DFT results

## Ge₃Sb₂O₉ in P6₃/m, CB electrons
HSE06 with spin–orbit coupling results
absolute Seebeck coefficient S(T = 300 K) at doping level N = 1e+18 cm⁻³: -582 uV/K
absolute Seebeck coefficient S(T = 300 K) at doping level N = 1e+19 cm⁻³: -385 uV/K
absolute Seebeck coefficient S(T = 300 K) at doping level N = 1e+20 cm⁻³: -196 uV/K
absolute Seebeck coefficient S(T = 300 K) at doping level N = 1e+21 cm⁻³: -50 uV/K

## Ba₃TeS₂ in P3̄m1, CB electrons
r2SCAN with spin–orbit coupling results
maximum power factor per unit relaxation time (PF/τ) at 300 K: 10 ×10¹⁰ W/(m K² s)
maximum power factor per unit relaxation time (PF/τ) at 600 K: 29 ×10¹⁰ W/(m K² s)
maximum power factor per unit relaxation time (PF/τ) at 900 K: 49 ×10¹⁰ W/(m K² s)

## VAs2O7 in P21
r2SCAN+U and HSE06 results
remark: signs depend on the cell's orientation
piezoelectric coefficient d34: -9.9 pC/N
piezoelectric coefficient d36: -6.0 pC/N

## CrSnF4 in C2/c
r2SCAN+U results
remark: has imaginary modes
wavenumber of the most imaginary phonon mode: -88 1/cm
largest phonon frequency in the Brillouin zone: 502 1/cm
maximum longitudinal phonon frequency at the Gamma point: 502 1/cm